DFT results

* Mg4AlSbTe4 in R3m: DFT-HSE06 calculated smallest valence-to-conduction band separation at the same k-point 2.10 eV
* lithium chromium titanium oxide (LiCrTiO₄) in Pmc2₁, No. 26: r2SCAN+U calculated smallest valence-to-conduction band separation at the same k-point 2.36 eV
* Y-Pt-Zn compound Y₂Pt₃Zn in P6₃/mmc, No. 194: DFT-r2SCAN magnetization M 0.00 μB/atom
* barium strontium aluminum telluride (BaSrAl₈Te₁₄) in P1, No. 1: r2SCAN+rVV10 volume per atom 33.5 Å³ per atom